PdPtSrZn (R3m) by MACE-MPA-0 (machine-learned potential) → energy of formation -0.65 eV/atom
O4ScY (Cm) by vdW-DF-cx (remark: doubtful: it includes the strain energy of another functional's geometry) → energy of formation -3.19 eV/atom
ZrTi5Te4 (Cmmm) by r2SCAN+D3(BJ)-ATM → energy of formation -0.66 eV/atom
Cl6Cs2KMo (Fm-3m) by DFT-r2SCAN → energy of formation -1.92 eV/atom
Cs2K2BeBi2 (R3m) by DFT-HSE06 → energy of formation -0.33 eV/atom
LiRbS (P-6m2) by DFT-PBEsol → energy of formation -1.16 eV/atom
CaZnBr2 (R-3m) by PET-OMat-S (machine-learned potential) → energy of formation -1.40 eV/atom
CaZnP (C2/m) by DFT-PBEsol → energy of formation -0.79 eV/atom
C4Nb3Ti (Cmmm) by MACE-MPA-0 (machine-learned potential) → energy of formation -0.65 eV/atom
Al2GaN4Sc (P3m1) by DFT (LDA) (remark: doubtful: it includes the strain energy of another functional's geometry) → energy of formation -1.45 eV/atom
LuSbTeY (C2/m) by DFT-HSE06 → energy of formation -1.41 eV/atom
HfO3Sn (P2_1/m) by TPSS → energy of formation -2.67 eV/atom
BiSb3Se2Te4 (Pm) by r2SCAN+D3(BJ) → energy of formation -0.23 eV/atom
GaIrRhTi (I-4m2) by SOGGA → energy of formation -0.86 eV/atom
Cs3F2H4Na3 (Amm2) by DFT-PBEsol → energy of formation -0.91 eV/atom
Hf2OSe (R3m) by DFT-HSE06 → energy of formation -1.55 eV/atom
AgAu2InSb2 (P-4m2) by AM05 → energy of formation -0.06 eV/atom
Y4Si2N (I4/mmm) by PET-OMAD-S (machine-learned potential) → energy of formation -1.02 eV/atom
Ga4IrLa2Pd (Amm2) by r2SCAN+SOC (remark: doubtful: it includes the strain energy of another functional's geometry) → energy of formation -0.79 eV/atom
Al2BaPt (R-3m) by r2SCAN-L → energy of formation -0.77 eV/atom
ordered Sr2As0.5P0.5 (Cmcm) by r2SCAN+SOC → energy of formation -1.00 eV/atom
MgAgO2 (Cmmm) by DFT-r2SCAN → energy of formation -1.47 eV/atom
LaAgO (P4/nmm) by vdW-DF → energy of formation -2.15 eV/atom
Co2In3Ni (C2/m) by DFT (LDA) (remark: doubtful: it includes the strain energy of another functional's geometry) → energy of formation 0.19 eV/atom